Br$_{2}$Cl$_{4}$Rb$_{2}$Ti [I4/mmm] was studied in hybrid DFT (HSE06) (remark: doubtful: it includes the strain energy of another functional's geometry), where its energy of mixing from Rb2TiBr6 and Rb2TiCl6 in the Fm-3m structure equals 1.900 meV/atom.
Within DFT-PBEsol, GaIn$_{3}$Li$_{4}$ [P4/mmm] is found to have a volume of 17.8 Å³/atom.
GaOSc$_{3}$ [Pmmm] was studied in MACE-MPA-0 (machine-learned potential) (remark: without LO-TO splitting), where its top optical phonon equals 466 cm-1.
trigonal ZnTiTeO₆ [P312] was studied in SevenNet-0 (machine-learned potential) (remark: without LO-TO splitting), where its top optical phonon equals 624 cm-1.